Computed values

WVSiGe in Pmm2 (lattice parameters set to WTiSiGe values) was studied in DFT (LDA), where its density of states within about 0.2 eV of the Fermi level equals 0.769 states/eV per atom.
BaRuAs in P4/nmm (-2% biaxial strain in the (001) plane) was studied in SCAN, where its density of states within about 0.2 eV of the Fermi level equals 0.635 states/eV per atom.
Ni7Cu in Fm-3m was studied in PBEsol+SOC, where its density of states within about 0.2 eV of the Fermi level equals 1.385 states/eV per atom, its largest spin moment on one atom equals 0.593 μB and its largest orbital moment on one atom, in size equals 0.048 μB.
Within DFT-r2SCAN, Nb5Sn in Cmmm is found to have a density of states within about 0.2 eV of the Fermi level of 0.799 states/eV per atom, a Drude plasma energy (mean over directions) of 3.887 eV and a resistivity times mean free path, ρλ (mean over directions) of 12.82 10⁻¹⁶ Ω m².
Sc2RuIr in Fm-3m (lattice parameters set to Sc2RuCo values) was studied in DFT-HSE06, where its density of states within about 0.2 eV of the Fermi level equals 0.367 states/eV per atom and its mean Fermi velocity equals 9.170 10⁵ m/s.
Within DFT-HSE06, Zr2WMo3 in R-3m is found to have a density of states within about 0.2 eV of the Fermi level of 0.375 states/eV per atom, a shear modulus (Hill average) of 74.36 GPa, a Young's modulus (Hill average) of 199.8 GPa, an elastic constant C11 of 312.5 GPa, an elastic constant C12 of 162.0 GPa and an elastic constant C13 of 159.3 GPa.
Within DFT-HSE06, TmBi2O4Br in P4/mmm (+1.5% equibiaxial strain in (001)) is found to have a density of states within about 0.2 eV of the Fermi level of 0.399 states/eV per atom, a spin polarisation near the Fermi level of -100 % and a largest spin moment on one atom of 1.946 μB.
CoSbS in Pmn2_1 (lattice parameters set to CoAsS values) was studied in DFT-PBEsol, where its density of states within about 0.2 eV of the Fermi level equals 0.132 states/eV per atom.
Ba2Pb2As2O in I4/mmm was studied in WC, where its density of states within about 0.2 eV of the Fermi level equals 0.142 states/eV per atom.
Si4C3Ge in P-43m ((001) biaxial strain, ε_∥ = +3%, ε_⊥ = 0) was studied in DFT-r2SCAN (remark: doubtful: the k-mesh, or the interpolation on it, may be too coarse), where its density of states within about 0.2 eV of the Fermi level equals 0.093 states/eV per atom.
Within revTPSS, La2PtAu in Amm2 is found to have a density of states within about 0.2 eV of the Fermi level of 0.815 states/eV per atom and a mean Fermi velocity of 4.526 10⁵ m/s.
MgPt2In in I4/mmm was studied in LDA (VWN), where its density of states within about 0.2 eV of the Fermi level equals 0.256 states/eV per atom and its mean Fermi velocity equals 9.738 10⁵ m/s.
BaInZn2Ge in Imm2 was studied in AM05, where its density of states within about 0.2 eV of the Fermi level equals 0.266 states/eV per atom.
Ti4C2AsP in P-6m2 was studied in DFT-PBEsol, where its density of states within about 0.2 eV of the Fermi level equals 0.580 states/eV per atom, its shear modulus (Hill average) equals 86.21 GPa, its Young's modulus (Hill average) equals 224.5 GPa, its elastic constant C11 equals 247.8 GPa, its elastic constant C12 equals 160.9 GPa and its elastic constant C13 equals 141.3 GPa.
Within r2SCAN+rVV10, Mg4LaY in F-43m is found to have a density of states within about 0.2 eV of the Fermi level of 0.926 states/eV per atom.
Ta2CoP in Amm2 was studied in HISS, where its density of states within about 0.2 eV of the Fermi level equals 0.678 states/eV per atom and its mean Fermi velocity equals 3.579 10⁵ m/s.
SrRuPb2O6 in R-3 was studied in BLYP, where its density of states within about 0.2 eV of the Fermi level equals 0.342 states/eV per atom, its spin polarisation near the Fermi level equals 53.53 % and its largest spin moment on one atom equals 1.321 μB.
VPt2Al in Fm-3m was studied in BLYP, where its density of states within about 0.2 eV of the Fermi level equals 1.104 states/eV per atom, its mean Fermi velocity equals 2.725 10⁵ m/s, its spin polarisation near the Fermi level equals 50.23 % and its largest spin moment on one atom equals 1.758 μB.
Within TM, EuZn2GaSi in I4mm is found to have a density of states within about 0.2 eV of the Fermi level of 0.982 states/eV per atom, a spin polarisation near the Fermi level of 79.59 % and a largest spin moment on one atom of 6.393 μB.
Within DFT-PBEsol, PtNiB2 in Pmn2_1 is found to have a density of states within about 0.2 eV of the Fermi level of 0.364 states/eV per atom, a shear modulus (Hill average) of 62.07 GPa, a Young's modulus (Hill average) of 171.2 GPa, a Poisson's ratio (Hill average) of 0.379, a longitudinal speed of sound in a polycrystal of 5.145 km/s and a transverse speed of sound in a polycrystal of 2.271 km/s.
Pb2CuO4 in I4/mmm was studied in DFT-r2SCAN, where its density of states within about 0.2 eV of the Fermi level equals 0.381 states/eV per atom.
Within TM, Hf6N2O in P-31m (at a pressure of 7.5 GPa) is found to have a density of states within about 0.2 eV of the Fermi level of 0.657 states/eV per atom.
Within DFT (LDA), YCo2Ag in P4/mmm (lattice parameters set to ScCo2Ag values) is found to have a density of states within about 0.2 eV of the Fermi level of 1.044 states/eV per atom, a mean Fermi velocity of 2.439 10⁵ m/s, a spin polarisation near the Fermi level of -73.01 % and a largest spin moment on one atom of 0.804 μB.
ScZrBi in I4/mmm was studied in DFT-PBEsol, where its density of states within about 0.2 eV of the Fermi level equals 0.997 states/eV per atom, its shear modulus (Hill average) equals 32.91 GPa, its Young's modulus (Hill average) equals 87.10 GPa, its elastic constant C11 equals 107.5 GPa, its elastic constant C12 equals 76.24 GPa and its elastic constant C13 equals 53.76 GPa.
Within DFT-r2SCAN, V2CrFe in Fm-3m is found to have a density of states within about 0.2 eV of the Fermi level of 0.345 states/eV per atom and a mean Fermi velocity of 3.314 10⁵ m/s.
Within DFT (LDA), NbWS4 in C2/m is found to have a density of states within about 0.2 eV of the Fermi level of 0.475 states/eV per atom.
Within PBEsol+SOC, IrAuIn2 in Fm-3m is found to have a density of states within about 0.2 eV of the Fermi level of 0.449 states/eV per atom and a mean Fermi velocity of 7.571 10⁵ m/s.
Within DFT-HSE06, Y6InBiO2 in Fm-3m (uniaxial strain ε = +1% along [110]) is found to have a density of states within about 0.2 eV of the Fermi level of 0.803 states/eV per atom, an energy relative to the unstrained cell of 0.483 meV/atom and a uniaxial stress, positive in tension of 0.632 GPa.
Mn2CoZn in P4mm (+1.5% biaxial strain in the (100) plane, other dimensions held) was studied in mBEEF, where its density of states within about 0.2 eV of the Fermi level equals 0.710 states/eV per atom, its mean Fermi velocity equals 2.888 10⁵ m/s, its spin polarisation near the Fermi level equals -49.99 % and its largest spin moment on one atom equals 4.027 μB.
YAu2Zn3 in P6/mmm (lattice parameters set to YNi2Zn3 values) was studied in HISS, where its density of states within about 0.2 eV of the Fermi level equals 0.304 states/eV per atom.
HfSnTe4 in P3m1 was studied in HSE06+D3(BJ), where its density of states within about 0.2 eV of the Fermi level equals 0.178 states/eV per atom, its shear modulus (Hill average) equals 18.85 GPa, its Young's modulus (Hill average) equals 47.80 GPa, its elastic constant C11 equals 81.72 GPa, its elastic constant C12 equals 27.03 GPa and its elastic constant C13 equals 16.27 GPa.
Within DFT-HSE06, Mg4CuGa in I422 is found to have a density of states within about 0.2 eV of the Fermi level of 0.356 states/eV per atom.